DFT results

According to r2SCAN+rVV10 with HSE06 band edges, Ru(0001) on Si3N4(0001) (α-silicon nitride structure) has a Schottky barrier Φ$_{n}$ of 3.69 eV. According to r2SCAN with HSE06 band edges, Y5Ge3 on α-Ga2O3(0001) (remark: this method failed its lab check) has a Schottky barrier Φ$_{n}$ of 0.05 eV and a Schottky barrier Φ$_{p}$ of 4.58 eV. At the r2SCAN+rVV10 with HSE06 band edges level, a CoSi$_{2}$(111)/CaMg$_{2}$As$_{2}$(0001) Schottky contact (remark: this method failed a lab check: a barrier's change between two metals on one substrate) shows a Schottky barrier Φ$_{n}$ of 0.54 eV and a Schottky barrier Φ$_{p}$ of 1.30 eV. At the r2SCAN+rVV10 with HSE06 band edges level, a Rh(110)/SrGeO$_{3}$(10-1) Schottky contact (remark: this method failed a lab check: a barrier's change between two metals on one substrate) shows a Schottky barrier Φ$_{n}$ of 1.32 eV and a Schottky barrier Φ$_{p}$ of 3.94 eV. At the r2SCAN with HSE06 band edges level, the Au$_{5}$Sn–ZnO(0001) interface (remark: this method failed its lab check) shows a Schottky barrier Φ$_{n}$ of -0.01 eV and a Schottky barrier Φ$_{p}$ of 2.50 eV. At the r2SCAN+rVV10 with HSE06 band edges level, the Bi(01-12)–1L-ZrSe$_{2}$ interface (remark: this method failed a lab check: a barrier's change between two contacts, against spectra) shows a Schottky barrier Φ$_{n}$ of 0.228 eV and a Schottky barrier Φ$_{p}$ of 0.814 eV. According to r2SCAN with HSE06 band edges, the Nb–Ga$_{2}$AsSb(110) interface (remark: this method failed a lab check: a barrier's change between two contacts on one III–V crystal; this method failed a lab check: a barrier's change between two nitrides or other such compounds on Si or Ge) has a Schottky barrier Φ$_{n}$ of 0.09 eV and a Schottky barrier Φ$_{p}$ of 0.32 eV. According to r2SCAN+rVV10 with HSE06 band edges, a tetragonal MoO$_{2}$(100)/PtF$_{4}$(100) Schottky contact (remark: this method failed a lab check: a barrier's change between two metals on one substrate) has a Schottky barrier Φ$_{n}$ of 1.22 eV and a Schottky barrier Φ$_{p}$ of 2.08 eV. According to r2SCAN+rVV10 with HSE06 band edges, an AuSn$_{4}$(001)/InGaO$_{3}$(0001) Schottky contact (remark: this method failed a lab check: a barrier's change between two metals on one substrate) has a Schottky barrier Φ$_{n}$ of -0.30 eV and a Schottky barrier Φ$_{p}$ of 3.60 eV. According to r2SCAN+rVV10 with HSE06 band edges, the Ag(111)/HfSiO$_{4}$(101) (zircon structure) interface has a Schottky barrier Φ$_{n}$ of 3.69 eV. According to r2SCAN with HSE06 band edges, the HfNi$_{2}$Ga–Ge(110) interface (remark: this method failed its lab check) has a Schottky barrier Φ$_{n}$ of 0.38 eV and a Schottky barrier Φ$_{p}$ of 0.27 eV. According to r2SCAN with HSE06 band edges, the PdGa–Ge(110) interface (remark: this method failed its lab check) has a Schottky barrier Φ$_{n}$ of 0.56 eV and a Schottky barrier Φ$_{p}$ of 0.09 eV. According to r2SCAN with HSE06 band edges, the Ta$_{3}$Sn–Si(001) interface (remark: this method failed its lab check) has a Schottky barrier Φ$_{n}$ of 0.40 eV and a Schottky barrier Φ$_{p}$ of 0.72 eV. According to DFT-HSE06, an platinum atom replacing aluminum at the interface between Al(001) and the Si(001) substrate (1.69×10¹⁴ per cm²) (remark: an idealized interface; the same calculation in r2SCAN failed its lab check) has an electron Schottky barrier height of 0.85 eV and a hole barrier height of 0.30 eV. At the r2SCAN+rVV10 with HSE06 band edges level, the Cu(001)/SiO$_{2}$(110) (rutile structure) interface shows a Schottky barrier Φ$_{n}$ of 3.42 eV. Measurements on Cu on SiO2 (amorphous) find a Schottky barrier for electrons of 3.8 eV (film, relative to Al barrier set at 3.2 eV, MOS flat-band voltage). According to r2SCAN+rVV10 with HSE06 band edges, a Cr$_{2}$AlC(0001)/YScO$_{3}$(110) Schottky contact (remark: this method failed a lab check: a barrier's change between two metals on one substrate) has a Schottky barrier Φ$_{n}$ of 2.59 eV and a Schottky barrier Φ$_{p}$ of 3.71 eV. According to r2SCAN+rVV10 with HSE06 band edges, a Co$_{2}$MnSi(111)/Ca$_{4}$Sb$_{2}$O(001) Schottky contact (remark: this method failed a lab check: a barrier's change between two metals on one substrate) has a Schottky barrier Φ$_{n}$ of 0.13 eV and a Schottky barrier Φ$_{p}$ of 1.24 eV. At the r2SCAN with HSE06 band edges level, the PdCoO$_{2}$–AlP(001) interface (remark: this method failed a lab check: a barrier's change between two contacts on one III–V crystal; this method failed a lab check: a barrier's change between two nitrides or other such compounds on Si or Ge) shows a Schottky barrier Φ$_{n}$ of 1.39 eV and a Schottky barrier Φ$_{p}$ of 0.87 eV. At the r2SCAN with HSE06 band edges level, the La$_{5}$Si$_{3}$–SiGe(001) interface shows a Schottky barrier Φ$_{n}$ of 0.41 eV and a Schottky barrier Φ$_{p}$ of 0.62 eV. According to r2SCAN with HSE06 band edges, the Pt$_{2}$Te$_{3}$–AlN(0001) interface (remark: this method failed its lab check) has a Schottky barrier Φ$_{n}$ of 1.32 eV and a Schottky barrier Φ$_{p}$ of 4.29 eV. At the r2SCAN with HSE06 band edges level, ZrZn2 on SiGe(001) (remark: this method failed its lab check) shows a Schottky barrier Φ$_{n}$ of 0.34 eV and a Schottky barrier Φ$_{p}$ of 0.69 eV. According to r2SCAN+rVV10 with HSE06 band edges, the Pd(001)/WO$_{3}$(001) (monoclinic tungsten trioxide structure) interface has a Schottky barrier Φ$_{n}$ of 0.34 eV. At the r2SCAN+rVV10 with HSE06 band edges level, the NbN(100)–1L-SnSe interface (remark: the sheet didn't stay whole; this method failed a lab check: a barrier's change between two contacts, against spectra) shows a Schottky barrier Φ$_{n}$ of 0.20 eV and a Schottky barrier Φ$_{p}$ of 1.345 eV. According to r2SCAN+rVV10 with HSE06 band edges, a WC(10-10)/PdF$_{4}$(010) Schottky contact (remark: this method failed a lab check: a barrier's change between two metals on one substrate) has a Schottky barrier Φ$_{n}$ of 0.98 eV and a Schottky barrier Φ$_{p}$ of 1.98 eV. According to r2SCAN with HSE06 band edges, NiAs on Ge(001) (remark: this method failed its lab check) has a Schottky barrier Φ$_{n}$ of 0.53 eV and a Schottky barrier Φ$_{p}$ of 0.12 eV. According to r2SCAN+rVV10 with HSE06 band edges, the Ti$_{2}$CCl$_{2}$–1L-GaS interface (remark: this method failed a lab check: a barrier's change between two contacts, against spectra) has a Schottky barrier Φ$_{n}$ of 1.044 eV and a Schottky barrier Φ$_{p}$ of 2.23 eV. According to r2SCAN with hybrid band edges, amorphous Ti$_{0.9}$Hf$_{0.1}$O$_{1.45}$N$_{0.36}$/4H-SiC (remark: a learned potential made the glass; this method failed a lab check: barrier for electrons) has a ΔE$_{c}$ (insulator relative to the semiconductor) of -0.756 eV. At the r2SCAN+rVV10 with HSE06 band edges level, a PtIn$_{2}$(111)/rhombohedral InSe(0001) Schottky contact (remark: this method failed a lab check: a barrier's change between two metals on one substrate) shows a Schottky barrier Φ$_{n}$ of -0.26 eV and a Schottky barrier Φ$_{p}$ of 1.38 eV. According to r2SCAN+rVV10 with HSE06 band edges, a ScNi$_{2}$(110)/Si(110) Schottky contact (remark: this method failed a lab check: a barrier's change between two metals on one substrate) has a Schottky barrier Φ$_{n}$ of 0.60 eV and a Schottky barrier Φ$_{p}$ of 0.51 eV. According to r2SCAN with HSE06 band edges, the Sc$_{3}$CoC$_{4}$–CdS(0001) interface (remark: this method failed its lab check) has a Schottky barrier Φ$_{n}$ of -0.05 eV and a Schottky barrier Φ$_{p}$ of 2.21 eV. At the r2SCAN+rVV10 with HSE06 band edges level, the Cu$_{3}$Au(111)/Nb$_{2}$O$_{5}$(110) (B-type pentoxide structure) interface shows a Schottky barrier Φ$_{n}$ of 1.28 eV. At the r2SCAN+rVV10 with HSE06 band edges level, the Fe(110)/Al$_{2}$O$_{3}$(0001) (corundum structure) interface shows a Schottky barrier Φ$_{n}$ of 4.45 eV.